HSE06 hybrid DFT gives Cs2Ba2PtPo2 (R-3m, no. 166) a computed minimum direct band gap of 1.92 eV.
r2SCAN meta-GGA gives Li5CuS3 (Pm, no. 6) an atomic volume of 15.1 Å³/atom.
r2SCAN+U predicts that CsVF4 (P4/mmm, no. 123) has a current spin polarization along the optimal direction of 0.0 %, a maximum altermagnetic spin splitting of 0.00 eV and an average altermagnetic spin splitting of 0.000 eV.
r2SCAN meta-GGA gives TlCN (R3m, no. 160) a density of 6.29 g/cm3, a decomposition energy ΔEd (compound minus competing phases) of 374 meV/atom and a cohesion energy of 4.46 eV atom⁻¹. Measurements on TlCN (CsCl type, Pm-3m) find a density of 5.96 g/cm³.
r2SCAN+D4 gives ordered Hg0.75Zn0.25Cl (P-1, no. 2) a density of 6.39 g/cm3 and a decomposition energy ΔEd (compound minus competing phases) of 23 meV/atom.
r2SCANh gives BeWN2 (R3m, no. 160) an atomic volume of 8.8 Å³/atom.
r2SCAN+U+rVV10 gives FeThI5Br (P-1) an atomic volume of 42.1 Å³/atom.
r2SCAN+D4 gives P4S3Br2 (R3m) a density of 2.26 g/cm3 and a decomposition energy ΔEd (compound minus competing phases) of 82 meV/atom.
HSE06 hybrid DFT predicts that Ba18Dy7Ga5O36 (Amm2, no. 38) (remark: 4f moments left out) has a total magnetic moment per atom of 0.00 μB per atom.
r2SCAN+rVV10 predicts that HSI (P21, no. 4) has a formation enthalpy of 0.00 eV atom⁻¹.
r2SCAN+rVV10 predicts that K3Ag3As2 (R-3m) has a formation enthalpy of -0.42 eV atom⁻¹.
r2SCAN meta-GGA gives HgPtF4 (I4/mcm, no. 140) an atomic volume of 14.1 Å³/atom.